DFT results

1. Cu4SnSiTe6 (P1): r2SCAN+rVV10 net moment 0.00 μB/atom